{"formula": "tetragonal barium copper arsenide BaCu8As4", "sg": "I4/m, No. 87", "xc": "GGA-PBEsol", "plasma frequency along the a axis [eV]": 2.6, "Drude plasma energy ħω_p in the c direction [eV]": 4.5}
{"formula": "cubic barium iridium phosphide BaIrP", "sg": "P213, No. 198", "xc": "PBEsol + SOC", "Drude plasma frequency [eV]": 2.1, "rms electron speed at EF [×10⁶ m/s]": 0.33, "density of states at the Fermi level for both spins [per eV per atom]": 0.36, "total e–ph coupling constant": 0.37, "λtr": 0.36, "phonon energy ħω where cumulative λtr(ω) reaches λtr/2 [meV]": 15}
{"formula": "hexagonal Dy-Cu-Cd compound DyCuCd", "sg": "P-62m, No. 189", "xc": "r²SCAN", "plasma frequency along the a axis [eV]": 3.7, "Drude plasma energy ħω_p in the c direction [eV]": 5.3}
{"formula": "InP3", "sg": "R-3m", "xc": "r²SCAN", "plasma frequency along the a axis [eV]": 1.7, "Drude plasma energy ħω_p in the c direction [eV]": 1.7}